DFT results

the Σ51 (117)[1-10] symmetric tilt grain boundary in fcc Cu, pulled along its normal at 0 K with the lateral lattice held, 48-site bicrystal 2.5 Å across at its narrowest with boundaries 12 Å apart, 450 eV cutoff, strain counted from the clean bicrystal's length, tension positive; RPBE; normal stress σn (ε = 16.5%): 13.1 GPa